{"formula": "Rb2SeCl6", "sg": "Fm-3m", "case": "holes", "xc": "HSE06 with spin–orbit coupling", "thermoelectric power at 900 K and a carrier density of 1e+18 cm⁻³ [μV K⁻¹]": 778, "thermoelectric power at 900 K and a carrier density of 1e+19 cm⁻³ [μV K⁻¹]": 580, "thermoelectric power at 900 K and a carrier density of 1e+20 cm⁻³ [μV K⁻¹]": 381, "thermoelectric power at 900 K and a carrier density of 1e+21 cm⁻³ [μV K⁻¹]": 177}
{"formula": "sulvanite-type Cu3VTe4", "sg": "P-43m", "xc": "r2SCAN+rVV10", "copper phonon band centre [cm⁻¹]": 149, "vanadium phonon band centre [cm⁻¹]": 261, "tellurium phonon band centre [cm⁻¹]": 122}